Relaxed structures from a DFT study of an ordered alloy with O on 1 of 16 Ge sites in Ge (Fd-3m); neutral Ge15O cell of symmetry Imm2, in shear on (111) along [11-2]

They can include metastable forms, forms that only their symmetry keeps from distorting, and reference structures, such as a clean host or a free molecule. Many lattices were held, and may come from another functional.

The crystal with its guest (Ge15O), relaxed in r2SCAN with the lattice free:
{"group": "Imm2", "cell": {"a": 7.857, "b": 8.023, "c": 11.496}, "sites": [["Ge", "2a", 0, 0, 0.4935], ["Ge", "2a", 0, 0, 0.9938], ["Ge", "2b", 0, 0.5, 0.504], ["Ge", "4c", 0.2119, 0.5, 0.8824], ["Ge", "4c", 0.2446, 0.5, 0.3732], ["Ge", "4d", 0, 0.2169, 0.1405], ["Ge", "4d", 0, 0.2443, 0.622], ["Ge", "8e", 0.2428, 0.2546, 0.7541], ["O", "2b", 0, 0.5, 0.9544]]}

The crystal with its guest (Ge15O), relaxed in r2SCAN with the lattice free:
{"group": "R3m", "cell": {"a": 7.894, "c": 19.813}, "sites": [["Ge", "3a", 0, 0, 0.1457], ["Ge", "3a", 0, 0, 0.5021], ["Ge", "3a", 0, 0, 0.6263], ["Ge", "9b", 0.0032, 0.5016, 0.9987], ["Ge", "9b", 0.0034, 0.5017, 0.1228], ["Ge", "9b", 0.0105, 0.5052, 0.5019], ["Ge", "9b", 0.0362, 0.5181, 0.6259], ["O", "3a", 0, 0, 0.9777]]}

The crystal with its guest (15 Ge and 1 O atoms), relaxed in r2SCAN with its shear strain held at 1.4% and its other strains free:
16
Lattice="-2.2533 3.9516 6.5794 -2.0442 -4.0918 6.5794 4.6983 -0.0701 6.5794" pbc="T T T"
Ge 0.065 -0.015 2.785
Ge -0.927 1.695 5.638
Ge -1.197 -2.287 5.801
Ge 2.686 0.032 5.799
Ge 1.292 -2.029 6.535
Ge 1.385 -2.103 8.987
Ge -2.064 -0.057 9.031
Ge 1.235 1.908 9.033
Ge 0.369 -4.111 9.927
Ge 3.642 -2.154 9.92
Ge 0.221 -0.136 9.892
Ge 0.225 -0.084 12.352
O 2.419 -3.793 12.852
Ge -0.749 -2.171 13.152
Ge 2.53 -0.222 13.152
Ge 1.499 -2.133 16.405

The crystal with its guest (15 Ge and 1 O atoms), relaxed in r2SCAN with its shear strain held at 3.5% and its other strains free:
16
Lattice="-2.1098 3.9646 6.5804 -1.9004 -4.1014 6.5804 4.8251 -0.0684 6.5804" pbc="T T T"
Ge 0.137 -0.011 2.79
Ge -0.807 1.702 5.641
Ge -1.077 -2.295 5.798
Ge 2.793 0.034 5.798
Ge 1.421 -2.035 6.537
Ge 1.578 -2.105 8.987
Ge -1.863 -0.056 9.03
Ge 1.428 1.916 9.038
Ge 0.582 -4.119 9.935
Ge 3.844 -2.153 9.913
Ge 0.428 -0.134 9.895
Ge 0.485 -0.081 12.354
O 2.67 -3.801 12.848
Ge -0.477 -2.17 13.157
Ge 2.798 -0.224 13.153
Ge 1.844 -2.134 16.409

The crystal with its guest (15 Ge and 1 O atoms), relaxed in r2SCAN with its shear strain held at 7% and its other strains free:
16
Lattice="-1.8694 3.9811 6.5861 -1.6595 -4.1153 6.5861 5.0342 -0.0671 6.5861" pbc="T T T"
Ge 0.264 -0.001 2.799
Ge -0.616 1.709 5.641
Ge -0.875 -2.308 5.801
Ge 2.97 0.035 5.798
Ge 1.639 -2.047 6.551
Ge 1.906 -2.109 8.996
Ge -1.525 -0.052 9.034
Ge 1.746 1.924 9.045
Ge 4.183 -2.149 9.915
Ge 0.774 -0.134 9.906
Ge 0.943 -4.129 9.958
Ge 0.919 -0.082 12.366
O 3.085 -3.816 12.852
Ge -0.035 -2.171 13.168
Ge 3.24 -0.23 13.166
Ge 2.413 -2.138 16.42

The crystal with its guest (15 Ge and 1 O atoms), relaxed in r2SCAN with its shear strain held at 10.5% and its other strains free:
16
Lattice="-1.6271 4.0008 6.5934 -1.4167 -4.1287 6.5934 5.2393 -0.064 6.5934" pbc="T T T"
Ge 0.387 0.008 2.804
Ge -0.424 1.717 5.644
Ge -0.672 -2.319 5.803
Ge 3.145 0.038 5.799
Ge 1.858 -2.058 6.568
Ge 2.232 -2.108 9.003
Ge -1.187 -0.047 9.04
Ge 2.064 1.939 9.054
Ge 4.519 -2.143 9.919
Ge 1.12 -0.128 9.919
Ge 1.303 -4.136 9.981
Ge 1.351 -0.082 12.379
O 3.501 -3.827 12.86
Ge 0.411 -2.171 13.187
Ge 3.68 -0.234 13.185
Ge 2.983 -2.139 16.439

The crystal with its guest (15 Ge and 1 O atoms), relaxed in r2SCAN with its shear strain held at 14% and its other strains free:
16
Lattice="-1.3858 4.0187 6.6003 -1.1739 -4.1412 6.6003 5.4454 -0.0612 6.6003" pbc="T T T"
Ge 0.514 0.016 2.808
Ge -0.59 -2.076 3.321
Ge -0.23 1.725 5.644
Ge -0.469 -2.333 5.805
Ge 3.317 0.043 5.806
Ge 2.076 -2.069 6.588
Ge 2.029 1.977 6.607
Ge 2.559 -2.113 9.012
Ge -0.849 -0.042 9.041
Ge 2.385 1.952 9.062
Ge 1.466 -0.125 9.929
Ge 1.663 -4.146 10.009
Ge 1.784 -0.078 12.387
O 3.915 -3.839 12.87
Ge 4.121 -0.238 13.201
Ge 3.555 -2.14 16.454

The crystal with its guest (15 Ge and 1 O atoms), relaxed in r2SCAN with its shear strain held at 17.5% and its other strains free:
16
Lattice="-1.1447 4.0363 6.6036 -0.9304 -4.1487 6.6036 5.6511 -0.0562 6.6036" pbc="T T T"
Ge 0.633 0.033 2.804
Ge -0.46 -2.067 3.316
Ge -0.026 1.723 5.634
Ge -0.265 -2.348 5.803
Ge 3.491 0.046 5.809
Ge 2.294 -2.075 6.607
Ge 2.236 1.996 6.619
Ge 2.886 -2.114 9.015
Ge -0.509 -0.028 9.035
Ge 2.701 1.967 9.065
Ge 1.81 -0.12 9.937
Ge 2.017 -4.149 10.029
Ge 2.22 -0.068 12.389
O 4.332 -3.85 12.874
Ge 4.562 -0.24 13.21
Ge 4.12 -2.125 16.464

The crystal with its guest (15 Ge and 1 O atoms), relaxed in r2SCAN with its shear strain held at 21% and its other strains free:
16
Lattice="-0.9041 4.053 6.6069 -0.6881 -4.158 6.6069 5.8584 -0.0525 6.6069" pbc="T T T"
Ge 0.757 0.049 2.788
Ge -0.326 -2.058 3.305
Ge 0.177 1.715 5.617
Ge -0.06 -2.361 5.794
Ge 3.667 0.052 5.818
Ge 2.51 -2.08 6.63
Ge 2.436 2.013 6.639
Ge 3.217 -2.115 9.021
Ge -0.168 -0.02 9.026
Ge 3.017 1.981 9.073
Ge 2.152 -0.118 9.951
Ge 2.374 -4.153 10.053
Ge 2.651 -0.062 12.397
O 4.751 -3.859 12.875
Ge 5 -0.246 13.221
Ge 4.686 -2.118 16.472

The crystal with its guest (15 Ge and 1 O atoms), relaxed in r2SCAN with its shear strain held at 28% and its other strains free:
16
Lattice="-0.4286 4.0746 6.5998 -0.1973 -4.1564 6.5998 6.273 -0.0409 6.5998" pbc="T T T"
Ge 0.991 0.09 2.715
Ge -0.057 -2.032 3.277
Ge 0.608 1.667 5.556
Ge 0.361 -2.385 5.759
Ge 4.011 0.067 5.843
Ge 2.942 -2.086 6.677
Ge 2.833 2.057 6.678
Ge 3.884 -2.108 9.012
Ge 0.517 0.006 8.973
Ge 3.648 2.027 9.075
Ge 2.838 -0.1 9.949
Ge 3.069 -4.132 10.099
Ge 3.527 -0.037 12.369
O 5.595 -3.866 12.85
Ge 5.871 -0.258 13.222
Ge 5.817 -2.074 16.476

The crystal with its guest (15 Ge and 1 O atoms), relaxed in r2SCAN with its shear strain held at 31.5% and its other strains free:
16
Lattice="-0.183 4.0853 6.578 0.0521 -4.1538 6.578 6.4681 -0.0342 6.578" pbc="T T T"
Ge 1.093 0.12 2.541
Ge 0.073 -1.996 3.252
Ge 3.302 0.068 3.58
Ge 0.93 1.514 5.41
Ge 0.592 -2.38 5.716
Ge 4.206 0.083 5.884
Ge 3.154 -2.09 6.697
Ge 3.04 2.092 6.706
Ge 0.84 0.024 8.937
Ge 4.194 -2.104 9
Ge 3.918 2.083 9.098
Ge 3.171 -0.082 9.927
Ge 3.965 -0.015 12.32
O 6.056 -3.875 12.79
Ge 6.294 -0.27 13.201
Ge 6.356 -2.055 16.438

The crystal with its guest (15 Ge and 1 O atoms), relaxed in r2SCAN with its shear strain held at 24.5% and its other strains free:
16
Lattice="-0.6673 4.0668 6.6098 -0.4435 -4.1584 6.6098 6.0676 -0.0458 6.6098" pbc="T T T"
Ge 0.876 0.071 2.762
Ge -0.192 -2.045 3.295
Ge 0.392 1.689 5.59
Ge 0.15 -2.374 5.783
Ge 3.841 0.061 5.835
Ge 2.729 -2.082 6.659
Ge 2.635 2.037 6.661
Ge 3.55 -2.112 9.026
Ge 0.173 -0.006 9.011
Ge 3.331 2.007 9.08
Ge 2.497 -0.107 9.959
Ge 2.723 -4.145 10.087
Ge 3.087 -0.047 12.395
O 5.174 -3.862 12.875
Ge 5.435 -0.252 13.235
Ge 5.25 -2.094 16.489

The crystal with its guest (Ge15O), relaxed in PBEsol with the lattice free:
{"group": "Imm2", "cell": {"a": 7.857, "b": 8.007, "c": 11.447}, "sites": [["Ge", "2a", 0, 0, 0.4906], ["Ge", "2a", 0, 0, 0.9922], ["Ge", "2b", 0, 0.5, 0.5046], ["Ge", "4c", 0.2104, 0.5, 0.884], ["Ge", "4c", 0.2435, 0.5, 0.3726], ["Ge", "4d", 0, 0.2177, 0.1395], ["Ge", "4d", 0, 0.2429, 0.6212], ["Ge", "8e", 0.2425, 0.2553, 0.754], ["O", "2b", 0, 0.5, 0.9606]]}

The crystal with its guest (15 Ge and 1 O atoms), relaxed in PBEsol with its shear strain held at 1.4% and its other strains free:
16
Lattice="-2.2433 3.952 6.557 -2.0614 -4.066 6.557 4.6824 -0.057 6.557" pbc="T T T"
Ge 0.057 -0.006 2.761
Ge -0.934 1.715 5.618
Ge -1.209 -2.286 5.792
Ge 2.694 0.037 5.79
Ge 1.263 -1.986 6.494
Ge 1.363 -2.079 8.942
Ge -2.067 -0.031 8.996
Ge 1.216 1.92 8.998
Ge 0.343 -4.074 9.897
Ge 3.612 -2.126 9.889
Ge 0.212 -0.122 9.863
Ge 0.205 -0.048 12.313
O 2.421 -3.806 12.85
Ge -0.766 -2.138 13.102
Ge 2.51 -0.198 13.102
Ge 1.463 -2.082 16.338

The crystal with its guest (15 Ge and 1 O atoms), relaxed in PBEsol with its shear strain held at 3.5% and its other strains free:
16
Lattice="-2.1006 3.9628 6.5572 -1.9166 -4.076 6.5572 4.808 -0.0566 6.5572" pbc="T T T"
Ge 0.131 0 2.767
Ge -0.818 1.722 5.619
Ge -1.087 -2.294 5.79
Ge 2.801 0.038 5.788
Ge 1.392 -1.995 6.497
Ge 1.557 -2.083 8.943
Ge -1.866 -0.029 8.995
Ge 1.408 1.925 8.999
Ge 0.558 -4.084 9.905
Ge 3.814 -2.125 9.884
Ge 0.418 -0.122 9.864
Ge 0.466 -0.048 12.315
O 2.671 -3.817 12.842
Ge -0.498 -2.14 13.102
Ge 2.776 -0.202 13.103
Ge 1.805 -2.085 16.338

The crystal with its guest (15 Ge and 1 O atoms), relaxed in PBEsol with its shear strain held at 7% and its other strains free:
16
Lattice="-1.8625 3.9834 6.5708 -1.6756 -4.0953 6.5708 5.0174 -0.0559 6.5708" pbc="T T T"
Ge 0.252 0.007 2.781
Ge -0.623 1.731 5.628
Ge -0.886 -2.31 5.797
Ge 2.978 0.039 5.794
Ge 1.61 -2.011 6.521
Ge 1.88 -2.092 8.963
Ge -1.53 -0.026 9.009
Ge 1.728 1.935 9.019
Ge 0.915 -4.103 9.94
Ge 4.149 -2.125 9.896
Ge 0.762 -0.122 9.887
Ge 0.901 -0.049 12.341
O 3.088 -3.835 12.855
Ge -0.051 -2.143 13.131
Ge 3.221 -0.21 13.132
Ge 2.376 -2.093 16.373

The crystal with its guest (15 Ge and 1 O atoms), relaxed in PBEsol with its shear strain held at 10.5% and its other strains free:
16
Lattice="-1.6228 4.0021 6.5781 -1.4318 -4.1087 6.5781 5.2225 -0.0533 6.5781" pbc="T T T"
Ge 0.374 0.019 2.793
Ge -0.426 1.736 5.624
Ge -0.683 -2.325 5.799
Ge 3.153 0.042 5.798
Ge 1.825 -2.022 6.54
Ge 2.204 -2.096 8.973
Ge -1.19 -0.018 9.011
Ge 2.042 1.947 9.027
Ge 4.484 -2.119 9.9
Ge 1.106 -0.12 9.901
Ge 1.274 -4.114 9.966
Ge 1.335 -0.045 12.354
O 3.505 -3.851 12.861
Ge 0.396 -2.14 13.149
Ge 3.663 -0.214 13.147
Ge 2.942 -2.09 16.388

The crystal with its guest (15 Ge and 1 O atoms), relaxed in PBEsol with its shear strain held at 14% and its other strains free:
16
Lattice="-1.3804 4.0181 6.5804 -1.1873 -4.118 6.5804 5.424 -0.0499 6.5804" pbc="T T T"
Ge 0.496 0.032 2.794
Ge -0.228 1.74 5.613
Ge -0.478 -2.339 5.796
Ge 3.325 0.045 5.801
Ge 2.037 -2.03 6.558
Ge 2.529 -2.1 8.977
Ge -0.847 -0.007 9.003
Ge 2.357 1.96 9.028
Ge 4.816 -2.109 9.897
Ge 1.45 -0.116 9.909
Ge 1.631 -4.121 9.989
Ge 1.769 -0.038 12.356
O 3.921 -3.865 12.861
Ge 0.841 -2.132 13.159
Ge 4.101 -0.218 13.154
Ge 3.508 -2.082 16.39

The crystal with its guest (15 Ge and 1 O atoms), relaxed in PBEsol with its shear strain held at 17.5% and its other strains free:
16
Lattice="-1.1354 4.0317 6.5784 -0.9435 -4.1241 6.5784 5.6234 -0.0462 6.5784" pbc="T T T"
Ge 0.619 0.044 2.779
Ge -0.031 1.746 5.601
Ge -0.272 -2.352 5.786
Ge 3.495 0.049 5.807
Ge 2.246 -2.037 6.576
Ge 2.227 2.005 6.587
Ge 2.851 -2.104 8.976
Ge -0.501 0.003 8.985
Ge 2.676 1.973 9.024
Ge 5.147 -2.098 9.885
Ge 1.795 -0.112 9.909
Ge 1.982 -4.126 10.008
Ge 2.203 -0.03 12.35
O 4.336 -3.878 12.853
Ge 4.537 -0.221 13.152
Ge 4.075 -2.073 16.382

The crystal with its guest (15 Ge and 1 O atoms), relaxed in PBEsol with its shear strain held at 24.5% and its other strains free:
16
Lattice="-0.5919 4.1417 6.4713 -0.4315 -4.0859 6.4713 5.9421 0.0279 6.4713" pbc="T T T"
Ge 0.78 0.104 1.754
Ge -0.19 -1.891 3.096
Ge 2.835 0.131 3.739
Ge 0.862 1.276 5.088
Ge 0.306 -2.196 5.608
Ge 3.865 0.215 5.992
Ge 2.702 -1.982 6.616
Ge 2.55 2.229 6.711
Ge 0.07 0.075 8.88
Ge 3.36 -2.055 8.989
Ge 3.126 2.206 9.119
Ge 5.569 2.007 9.509
Ge 2.362 0.006 9.81
Ge 3.08 0.132 12.171
O 5.315 -3.72 12.849
Ge 5.393 -0.083 12.959

The crystal with its guest (15 Ge and 1 O atoms), relaxed in PBEsol with its shear strain held at 22.75% and its other strains free:
16
Lattice="-0.788 4.059 6.5774 -0.569 -4.129 6.5774 5.9348 -0.035 6.5774" pbc="T T T"
Ge 0.796 0.1 2.658
Ge -0.259 -2.003 3.296
Ge 3.058 0.009 3.49
Ge 0.344 1.621 5.505
Ge 0.045 -2.366 5.774
Ge 3.759 0.074 5.839
Ge 2.566 -2.034 6.627
Ge 2.525 2.052 6.628
Ge 3.363 -2.119 8.99
Ge 0.007 0.047 8.97
Ge 3.125 2.016 9.049
Ge 2.311 -0.112 9.911
Ge 2.847 0.007 12.339
O 4.979 -3.881 12.839
Ge 5.171 -0.235 13.179
Ge 4.914 -2.026 16.391

The crystal with its guest (15 Ge and 1 O atoms), relaxed in PBEsol with its shear strain held at 21% and its other strains free:
16
Lattice="-0.9023 4.0491 6.5853 -0.6976 -4.1344 6.5853 5.8332 -0.0427 6.5853" pbc="T T T"
Ge 0.739 0.073 2.739
Ge -0.338 -2.032 3.303
Ge 0.195 1.696 5.566
Ge -0.065 -2.368 5.784
Ge 3.672 0.059 5.825
Ge 2.46 -2.042 6.61
Ge 2.427 2.028 6.614
Ge 3.19 -2.115 8.989
Ge -0.162 0.022 8.984
Ge 2.982 1.993 9.041
Ge 2.139 -0.115 9.924
Ge 2.332 -4.132 10.047
Ge 2.634 -0.018 12.359
O 4.76 -3.889 12.857
Ge 4.968 -0.234 13.18
Ge 4.637 -2.056 16.405

The crystal with its guest (Ge15O), relaxed in RPBE with the lattice free:
{"group": "Imm2", "cell": {"a": 8.052, "b": 8.238, "c": 11.795}, "sites": [["Ge", "2a", 0, 0, 0.4911], ["Ge", "2a", 0, 0, 0.994], ["Ge", "2b", 0, 0.5, 0.505], ["Ge", "4c", 0.2097, 0.5, 0.8818], ["Ge", "4c", 0.2438, 0.5, 0.3735], ["Ge", "4d", 0, 0.2136, 0.1425], ["Ge", "4d", 0, 0.2428, 0.6213], ["Ge", "8e", 0.242, 0.2548, 0.7543], ["O", "2b", 0, 0.5, 0.9532]]}

The crystal with its guest (15 Ge and 1 O atoms), relaxed in RPBE with its shear strain held at 1.4% and its other strains free:
16
Lattice="-2.3187 4.0585 6.7547 -2.0912 -4.1919 6.7547 4.8136 -0.0667 6.7547" pbc="T T T"
Ge 0.065 -0.017 2.893
Ge -0.937 1.716 5.779
Ge -1.242 -2.345 5.951
Ge 2.763 0.052 5.951
Ge 1.315 -2.058 6.694
Ge 1.418 -2.15 9.212
Ge -2.113 -0.05 9.272
Ge 1.253 1.96 9.275
Ge 0.386 -4.207 10.195
Ge 3.727 -2.207 10.186
Ge 0.227 -0.141 10.164
Ge 0.221 -0.064 12.687
O 2.477 -3.87 13.187
Ge -0.762 -2.215 13.503
Ge 2.586 -0.223 13.502
Ge 1.534 -2.176 16.842

The crystal with its guest (15 Ge and 1 O atoms), relaxed in RPBE with its shear strain held at 3.5% and its other strains free:
16
Lattice="-2.1713 4.0678 6.756 -1.9442 -4.2026 6.756 4.9444 -0.0674 6.756" pbc="T T T"
Ge 0.141 -0.013 2.896
Ge -0.817 1.721 5.781
Ge -1.118 -2.354 5.949
Ge 2.873 0.052 5.949
Ge 1.45 -2.067 6.7
Ge 1.617 -2.156 9.215
Ge -1.907 -0.052 9.272
Ge 1.45 1.963 9.28
Ge 0.604 -4.217 10.204
Ge 3.935 -2.207 10.181
Ge 0.44 -0.143 10.167
Ge 0.489 -0.067 12.691
O 2.733 -3.882 13.182
Ge -0.486 -2.218 13.506
Ge 2.862 -0.229 13.505
Ge 1.887 -2.183 16.846

The crystal with its guest (15 Ge and 1 O atoms), relaxed in RPBE with its shear strain held at 7% and its other strains free:
16
Lattice="-1.9262 4.0866 6.7649 -1.6975 -4.2194 6.7649 5.1614 -0.0664 6.7649" pbc="T T T"
Ge 0.267 -0.004 2.907
Ge -0.616 1.727 5.783
Ge -0.911 -2.371 5.95
Ge 3.056 0.054 5.954
Ge 1.675 -2.08 6.718
Ge 1.95 -2.163 9.228
Ge -1.561 -0.048 9.279
Ge 1.777 1.974 9.294
Ge 0.971 -4.231 10.234
Ge 4.283 -2.206 10.184
Ge 0.795 -0.141 10.183
Ge 0.936 -0.067 12.709
O 3.162 -3.9 13.188
Ge -0.027 -2.219 13.526
Ge 3.321 -0.237 13.522
Ge 2.473 -2.187 16.866

The crystal with its guest (15 Ge and 1 O atoms), relaxed in RPBE with its shear strain held at 10.5% and its other strains free:
16
Lattice="-1.6789 4.1043 6.7689 -1.448 -4.228 6.7689 5.3731 -0.0619 6.7689" pbc="T T T"
Ge 0.391 0.009 2.913
Ge -0.414 1.736 5.78
Ge -0.702 -2.383 5.947
Ge 3.236 0.057 5.956
Ge 1.899 -2.088 6.734
Ge 2.283 -2.162 9.235
Ge -1.212 -0.039 9.276
Ge 2.101 1.989 9.3
Ge 4.626 -2.196 10.18
Ge 1.15 -0.136 10.192
Ge 1.337 -4.235 10.257
Ge 1.384 -0.06 12.717
O 3.591 -3.911 13.189
Ge 0.433 -2.211 13.538
Ge 3.777 -0.239 13.53
Ge 3.057 -2.179 16.875

The crystal with its guest (15 Ge and 1 O atoms), relaxed in RPBE with its shear strain held at 14% and its other strains free:
16
Lattice="-1.4358 4.1231 6.7824 -1.1993 -4.2451 6.7824 5.5902 -0.061 6.7824" pbc="T T T"
Ge 0.515 0.02 2.92
Ge -0.212 1.739 5.781
Ge -0.494 -2.402 5.95
Ge 3.416 0.06 5.97
Ge 2.125 -2.102 6.764
Ge 2.62 -2.172 9.255
Ge -0.864 -0.036 9.283
Ge 2.426 2.003 9.32
Ge 4.977 -2.195 10.189
Ge 1.505 -0.136 10.215
Ge 1.703 -4.249 10.296
Ge 1.832 -0.06 12.741
O 4.02 -3.929 13.206
Ge 0.891 -2.21 13.573
Ge 4.236 -0.248 13.558
Ge 3.642 -2.182 16.908

The crystal with its guest (15 Ge and 1 O atoms), relaxed in RPBE with its shear strain held at 17.5% and its other strains free:
16
Lattice="-1.1873 4.1364 6.7854 -0.9499 -4.2556 6.7854 5.8009 -0.0596 6.7854" pbc="T T T"
Ge 0.639 0.035 2.924
Ge -0.006 1.738 5.768
Ge -0.285 -2.421 5.942
Ge 3.593 0.062 5.979
Ge 2.347 -2.112 6.785
Ge 2.298 2.052 6.803
Ge 2.954 -2.178 9.26
Ge -0.511 -0.029 9.273
Ge 2.749 2.014 9.324
Ge 5.322 -2.189 10.182
Ge 1.86 -0.136 10.224
Ge 2.067 -4.257 10.322
Ge 2.281 -0.057 12.744
O 4.447 -3.946 13.206
Ge 4.692 -0.258 13.564
Ge 4.222 -2.176 16.913

The crystal with its guest (15 Ge and 1 O atoms), relaxed in RPBE with its shear strain held at 21% and its other strains free:
16
Lattice="-0.9392 4.1487 6.7842 -0.6986 -4.2598 6.7842 6.0101 -0.0556 6.7842" pbc="T T T"
Ge 0.763 0.053 2.914
Ge -0.342 -2.119 3.385
Ge 0.205 1.727 5.745
Ge -0.072 -2.439 5.931
Ge 3.767 0.067 5.988
Ge 2.567 -2.116 6.806
Ge 2.501 2.073 6.816
Ge 3.293 -2.181 9.258
Ge -0.156 -0.017 9.253
Ge 3.071 2.031 9.322
Ge 2.217 -0.131 10.226
Ge 2.431 -4.257 10.345
Ge 2.729 -0.047 12.737
O 4.875 -3.958 13.199
Ge 5.143 -0.266 13.565
Ge 4.801 -2.159 16.912

The crystal with its guest (15 Ge and 1 O atoms), relaxed in RPBE with its shear strain held at 28% and its other strains free:
16
Lattice="-0.4628 4.1849 6.7863 -0.1896 -4.2521 6.7863 6.4428 -0.0336 6.7863" pbc="T T T"
Ge 1.013 0.113 2.832
Ge 3.342 0.016 3.631
Ge 0.658 1.665 5.67
Ge 0.355 -2.457 5.895
Ge 4.116 0.094 6.032
Ge 3.008 -2.112 6.881
Ge 2.902 2.135 6.867
Ge 0.552 0.033 9.207
Ge 3.986 -2.172 9.271
Ge 3.717 2.088 9.342
Ge -0.52 2.105 10.139
Ge 2.926 -0.109 10.244
Ge 3.624 0.008 12.731
O 5.743 -3.946 13.179
Ge 6.036 -0.263 13.585
Ge 5.972 -2.083 16.939

The crystal with its guest (15 Ge and 1 O atoms), relaxed in RPBE with its shear strain held at 31.5% and its other strains free:
16
Lattice="-0.2089 4.1944 6.752 0.0724 -4.2476 6.752 6.6352 -0.0266 6.752" pbc="T T T"
Ge 1.113 0.139 2.587
Ge 0.079 -2.039 3.321
Ge 3.351 0.073 3.724
Ge 1.017 1.483 5.491
Ge 0.592 -2.441 5.845
Ge 4.315 0.115 6.076
Ge 3.225 -2.119 6.893
Ge 3.119 2.178 6.892
Ge 0.876 0.042 9.167
Ge 4.3 -2.171 9.251
Ge 3.991 2.159 9.36
Ge 3.266 -0.083 10.195
Ge 4.081 0.034 12.649
O 6.219 -3.955 13.104
Ge 6.466 -0.269 13.547
Ge 6.522 -2.08 16.872

The crystal with its guest (15 Ge and 1 O atoms), relaxed in RPBE with its shear strain held at 24.5% and its other strains free:
16
Lattice="-0.7049 4.1696 6.7958 -0.4471 -4.2625 6.7958 6.2335 -0.0465 6.7958" pbc="T T T"
Ge 0.887 0.08 2.892
Ge -0.202 -2.104 3.377
Ge 3.241 0.01 3.597
Ge 0.429 1.696 5.717
Ge 0.138 -2.453 5.925
Ge 3.946 0.08 6.014
Ge 2.794 -2.117 6.85
Ge 2.705 2.102 6.849
Ge 0.194 0.005 9.248
Ge 3.641 -2.179 9.279
Ge 3.395 2.059 9.344
Ge 2.572 -0.121 10.249
Ge 3.178 -0.025 12.754
O 5.31 -3.957 13.208
Ge 5.595 -0.268 13.595
Ge 5.386 -2.129 16.95
